Q: What does DFT-PBEsol give for HoNi2RuB2 in Cmmm?
A: The formation energy is -0.59 eV per atom.